{"formula": "diamond-cubic Ge", "sg": "Fd-3m", "case": "C on Ge's site next to interstitial H, at the measured lattice, charge 0, C3v symmetry", "xc": "RPBE", "bond length H-C (at the defect, 64-site cell, one k-point) [Å]": 1.117}